Calculated properties

* SiO2 on Si(001) under 1.5% biaxial tension, mean line of the regular Si atoms inside the amorphous SiO2 in a stack: HSE06 ΔSCF (remark: one small model of the interface; the frozen core made Si's shifts 12% too large in test molecules; includes this model's interface dipole) core-level shift (CLS) of Si 2p from its mean binding energy at interior sites of the silicon layer 4.20 eV